[r2SCAN+SOC] SrNi2Si2N [I4/mmm]: density of states within about 0.4 eV of the Fermi level = 0.343 states/eV per atom
[HSE06] ordered Ca0.5Sr0.5Cd [R3m, rhombohedral] (remark: doubtful): density of states within about 0.4 eV of the Fermi level = 0.670 states/eV per atom
[LDA] 4H-elemental silver [P63/mmc, hexagonal], substitutional Bi (BiAg) (site 1 of 2), 1/48 substitution: density of states within about 0.4 eV of the Fermi level = 0.274 states/eV per atom
[HSE06] FeCo2S4 [I41/amd], neutral Co vacancy, 28-atom cell: density of states within about 0.4 eV of the Fermi level = 0.267 states/eV per atom
[r²SCAN] Sc12ZrAl3 [P4/mmm, tetragonal], neutral Al monovacancy (VAl) (site 2 of 2), periodic cell with 32 atoms: density of states within about 0.4 eV of the Fermi level = 1.391 states/eV per atom
[HSE06] Ca2RuIrSn4 [Amm2, orthorhombic], substitutional Fe impurity at the Ir site (FeIr), 1/4 substitution: density of states within about 0.4 eV of the Fermi level = 0.357 states/eV per atom, spin polarisation near the Fermi level = -2.01 %, net spin moment of the cell = 2.804 μB, largest spin moment on one atom = 3.010 μB
[MS-B86bl] HfPtPd2Te8 [P3m1, trigonal], neutral Pd-on-Te antisite (PdTe) (site 2 of 8), periodic cell with 36 atoms: density of states within about 0.4 eV of the Fermi level = 0.373 states/eV per atom
[r²SCAN] Ir2NiCu2Al3 [Cmm2, orthorhombic]: density of states within about 0.4 eV of the Fermi level = 0.489 states/eV per atom
[r2SCAN+SOC] Sn2CdS3 [I4/mmm, tetragonal]: density of states within about 0.4 eV of the Fermi level = 0.059 states/eV per atom
[HSE06] Mg3Y4Ir [P4/mmm, tetragonal]: density of states within about 0.4 eV of the Fermi level = 0.619 states/eV per atom
[revTPSS] Ni3In [Pm-3m, cubic], substitutional Ge impurity at the In site (GeIn), 25% Ge doping: density of states within about 0.4 eV of the Fermi level = 0.881 states/eV per atom, spin polarisation near the Fermi level = -29.35 %, net spin moment of the cell = 2.585 μB, largest spin moment on one atom = 0.232 μB
[HSE06] Hf2NiSi2 [C2/m, monoclinic], neutral H at an interstitial site (H_i), periodic cell with 30 atoms (remark: doubtful: the average over energy may be far from the value at the Fermi level itself, and can even change the other way): density of states within about 0.4 eV of the Fermi level = 0.357 states/eV per atom
[GGA-PBEsol] BaIn2Sb [P4mm, tetragonal], substitutional Sn impurity at the In site (SnIn), 1/16 substitution: density of states within about 0.4 eV of the Fermi level = 0.333 states/eV per atom
[LDA] TaCo3 [I4/mmm, tetragonal], substitutional Ir impurity at the Co site (IrCo) (site 3 of 3), 1/24 substitution: density of states within about 0.4 eV of the Fermi level = 1.279 states/eV per atom
[BLYP] CuTi2Bi3 [P-4m2, tetragonal], neutral Cu-on-Bi antisite (CuBi) (8-fold site), periodic cell with 24 atoms: density of states within about 0.4 eV of the Fermi level = 0.850 states/eV per atom
[HSE06] ordered Ba0.5Sr0.5AgZn [P-3m1, trigonal], neutral Ag monovacancy (VAg), periodic cell with 24 atoms: density of states within about 0.4 eV of the Fermi level = 0.580 states/eV per atom